ωB97X-D3(BJ) predicts that the transition state of the gas-phase protolysis Ru(acac)3 + HCl → Ru(acac)2Cl + Hacac (doublet path; Hacac: acetylacetone (enol), acac: acetylacetonate) has a breaking ruthenium–oxygen bond distance of 2.10 Å, a Mayer bond order of the breaking Ru–O bond of 0.58, a breaking hydrogen–chlorine bond distance of 1.78 Å, a Mayer bond order of the breaking H–Cl bond of 0.31, a length of the developing ruthenium–chlorine bond of 2.94 Å and a BO_Mayer(Ru–Cl) of the forming bond of 0.38.